Q: What does r2SCAN give for MnLi2Br2Cl2 in Cmmm, orthorhombic (m/n superlattice, m = 1, n = 1)?
A: The bulk modulus K is 24 GPa.

Task: estimate the PET-OMAD-S (machine-learned potential) result for Ag4Au2InSn in P3m1 (1 + 1 superlattice).
Answer: bulk modulus K 97 GPa

Q: What does SevenNet-l3i5+D3(BJ) (machine-learned potential) give for Hg4SeTe3 in P3m1, trigonal?
A: The bulk modulus K is 39 GPa.

Q: What does optPBE-vdW give for PbSnW6 in Pm-3, cubic (m/n superlattice, m = 1, n = 1)?
A: The bulk modulus K is 229 GPa.

Task: estimate the PET-MAD-S 1.6 (machine-learned potential) result for TiWRu6Al4 in Pmma (2 + 2 superlattice).
Answer: bulk modulus K 204 GPa

Task: estimate the r2SCAN result for Sr2LiCuP2 in Pmm2 (2 + 2 superlattice).
Answer: bulk modulus K 56 GPa

Task: estimate the SevenNet-l3i5 (machine-learned potential) result for AgAu in Pmma (1 + 1 superlattice).
Answer: bulk modulus K 112 GPa

Q: What does rigid-ion Morse (force field) give for TiZrMg2O6 in R3, rhombohedral (m/n superlattice, m = 1, n = 1)?
A: The bulk modulus K is 193 GPa.

Q: What does PBEsol give for germanium diselenide in I-42d, tetragonal?
A: The bulk modulus K is 19 GPa.

Q: What does MACE-MPA-0 (machine-learned potential) give for Cu2Co8NbTa in P-4m2, tetragonal (m/n superlattice, m = 1, n = 1)?
A: The bulk modulus K is 216 GPa.

Task: estimate the MACE-MPA-0 (machine-learned potential) result for Gd2RbKSe2S2 in P2/m, monoclinic (m/n superlattice, m = 1, n = 1).
Answer: bulk modulus K 34 GPa

Task: estimate the PET-OMAD-S (machine-learned potential) result for ZnRu2Y3 in P4/mmm, tetragonal.
Answer: bulk modulus K 89 GPa